DFT results

| formula | symmetry | case | method | remark | result |
|---|---|---|---|---|---|
| h-BN | P6_3/mmc | nitrogen-vacancy pair (N_{B}–V_{B}), expt. lattice, q = 0, sym. Cs | DFT-PBEsol | - | d_min(N–N) at the defect 1.242 Å |
| cubic Y2O3 | Ia-3 | N on O's site next to N on O's site, charge +1, C2 symmetry | RPBE at r2SCAN's lattice | - | N–N bond length at the defect 1.391 Å |
| hydroxyl-covered monoclinic ZrO2(-111) with a bridging OH density of 4.5 × 10¹⁴ cm⁻² | - | N atom (bonded to N and C) of intact adsorbed benzotriazole, 0.75 nm⁻² coverage | r2SCAN+rVV10 | at best metastable, as a reacted form is lower; a bond of the surface opens | N–N bond length 1.30 Å; nitrogen–carbon bond length 1.37 Å; height relative to the topmost heavy atom of the surface before adsorption 1.9 Å |
| pristine monoclinic HfO2(001) | - | N atom (bonded to N, and to O and Hf of the surface) of intact adsorbed N2O, 0.95 nm⁻² coverage | r2SCAN+rVV10 | the surface is metastable, as it has a lower form | N–N bond length 1.23 Å; r(N_ads–O_surf) 1.39 Å; r(N_ads–Hf_surf) 2.55 Å; height relative to the topmost heavy atom of the surface before adsorption 0.8 Å |
| AlN | - | germanium-nitrogen pair (Ge_{Al}–N_{i}), defect charge +1, Cs point symmetry | HSE06 at r2SCAN's lattice | - | N–N bond length at the defect 1.341 Å |